{"compound": "4H-silicon carbide", "system": "Nb atom occupying a Si lattice site, 4H polytype, charge 0, spin 1/2, on the quasi-cubic site of Si, about C1 symmetry, nucleus: Si with 4 C at 1.86 to 1.91 Å, 3.02 Å from the atom with the most spin", "method": "DD-PBE0 on HSE06 geometries", "remark": "not fully relaxed; the isotropic part lacks core polarization", "A_iso(²⁹Si) [MHz]": -43.1, "anisotropic ²⁹Si hyperfine constant b (A∥ = a + 2b) [MHz]": -1.28}
{"compound": "sinoite (disilicon dinitride oxide)", "system": "Sc atom occupying a Si lattice site, charge 0, spin 1/2, about C1 symmetry, nucleus: Si with 1 O at 1.61 Å and 3 N at 1.71 to 1.75 Å, 1.75 Å from the atom with the most spin", "method": "r²SCAN on HSE06 geometries", "remark": "the isotropic part lacks core polarization", "A_iso(²⁹Si) [MHz]": 27.0, "anisotropic ²⁹Si hyperfine constant b (A∥ = a + 2b) [MHz]": 0.11}
{"compound": "diamond cubic Si", "space_group": "Fd-3m", "system": "Ga on Si's site next to S on Si's site, charge 0, spin 1/2, about C3v symmetry, nucleus: Si with 4 Si at 2.36 Å, 4.5 Å from the atom with the most spin, mean of 3 alike", "method": "DD-PBE0 on HSE06 geometries", "remark": "probably depends on the cell's size; the isotropic part lacks core polarization", "A_iso(²⁹Si) [MHz]": -9.01, "anisotropic ²⁹Si hyperfine constant b (A∥ = a + 2b) [MHz]": 0.05}
{"compound": "alpha-quartz silica", "system": "Te atom occupying an O lattice site, charge +1, spin 1/2, about C1 symmetry, nucleus: Si with 3 O at 1.59 to 1.60 Å and 1 Te at 2.47 Å, 2.47 Å from the atom with the most spin, mean of 2 alike", "method": "r²SCAN on HSE06 geometries", "remark": "the isotropic part lacks core polarization", "A_iso(²⁹Si) [MHz]": 25.9, "anisotropic ²⁹Si hyperfine constant b (A∥ = a + 2b) [MHz]": 1.21}